Calculations on trigonal InScN2 in P3m1 with PBEsol yield a formation energy of -0.89 eV/atom.